DFT results

* CsKAuBi (Ama2): HSE06 hybrid DFT calculated band gap 1.50 eV
* Fe$_{3}$MgO$_{4}$ (P2/m, #10): r2SCAN+U calculated band gap 2.02 eV
* CaSc5Mn3 (P2/m): r2SCAN meta-GGA calculated band gap 0.00 eV
* gallium(III) oxide (Ga$_{2}$O$_{3}$) (Cmc2$_{1}$, #36): r2SCAN meta-GGA calculated band gap 3.18 eV; vs experimental value: Ga2O3 (β, C2/m): band gap 4.7 eV
* CaCrO3 (Pnma): r2SCAN+U calculated band gap 0.62 eV
* Mg$_{2}$NNbO$_{5}$Ti (P1, #1): HSE06 hybrid DFT calculated band gap 4.26 eV
* F$_{8}$TeTi (P2$_{1}$/c, #14): r2SCAN+rVV10 calculated band gap 4.34 eV
* Al$_{2}$MgSe$_{4}$ (I-42m, #121): r2SCAN+rVV10 calculated band gap 2.70 eV
* Li$_{24}$O$_{29}$Zr$_{6}$ (P1, #1): HSE06 hybrid DFT calculated band gap 4.34 eV
* Ni3MoO6 (P-1): r2SCAN+U calculated band gap 0.15 eV
* CsN$_{2}$V (Fd-3m, #227): HSE06 hybrid DFT calculated band gap 1.28 eV
* NiPd$_{5}$ (P4/mmm, #123): r2SCAN meta-GGA calculated band gap 0.00 eV